Compound; Space group; System; Method; Remark; Isotropic hyperfine constant a of yttrium-89 [MHz]; Anisotropic ⁸⁹Y hyperfine parameter b (A∥ = a + 2b) [MHz]
cubic yttrium sesquioxide; -; Sb on the Y site (SbY), charge +1, spin 1/2, on the Y site with 6 O at a mean 2.28 Å, about C3 symmetry, nucleus: Y with 6 O at 2.24 to 2.32 Å, 4.02 Å from the atom with the most spin, mean of 3 alike; HSE06; "this charge is never the stable one; the isotropic part lacks core polarization"; -3.28; -0.36
polar orthorhombic hafnium(IV) oxide; Pca2₁, orthorhombic; Y on the Hf site paired with H at an interstitial site (Y_Hf–Hᵢ), charge +1, spin 1/2, about C1 symmetry, nucleus: Y with 8 O at 2.14 to 3.06 Å and 1 H at 2.75 Å, part of the defect, 2.39 Å from the atom with the most spin; DD-PBE0 on HSE06 geometries; "the electron may be partly the host's own; the isotropic part lacks core polarization"; 1.21; -0.55